Simulation summary

compound & space group & system & theory & result & experiment \\
\hline
corundum-type Mg4Ta2O9 & P-3c1 & +3% biaxial strain in the (11-20) plane & r2SCAN0 & theoretical lowest direct band-gap energy E_dir 7.014 eV & - \\
HfZr3S4Se4 & P3m1 & - & M08-SO & theoretical lowest direct band-gap energy E_dir 3.573 eV & - \\
rhombohedral Bi3SbSeTe5 & R3m & +3% biaxial strain in the (0001) plane, other dimensions held & HSE06+D3 & theoretical lowest direct band-gap energy E_dir 0.763 eV; strain energy 15.80 meV/atom; average in-plane stress (tensile positive) 2.420 GPa & - \\
rhombohedral In2Ga2P3As & R3m & - & HSE12s & theoretical lowest direct band-gap energy E_dir 1.374 eV & - \\
orthorhombic K3AuSn4 & Pmmn & - & HSE06 & theoretical lowest direct band-gap energy E_dir 1.072 eV & - \\
trigonal AgGaS2 (silver thiogallate) & P3m1 & +3% uniaxial strain along [11-20] & HSE06 & theoretical lowest direct band-gap energy E_dir 1.815 eV; harmonic average of the effective mass of holes over crystal directions 0.574 m_0; strain energy 1.847 meV/atom; tension-positive uniaxial stress 1.128 GPa & unstrained AgGaS2 (I-42d): band gap 2.6 eV \\
monoclinic Y6SiC2I6 & C2/m & - & HSE06+D3(BJ) & theoretical lowest direct band-gap energy E_dir 1.160 eV & - \\
trigonal Mg2Ga2S2Se3 & P-3m1 & - & HSE06+D3(BJ) & theoretical lowest direct band-gap energy E_dir 1.882 eV; harmonic average of the effective mass of holes over crystal directions 0.532 m_0 & - \\